With r²SCAN, we obtain for a 2D sheet of ZrSnSe4 (ε_biax = +2.4% in plane) a strain energy of 10.77 meV/atom and a mean in-plane 2D stress (positive = tensile) of 1.640 N/m.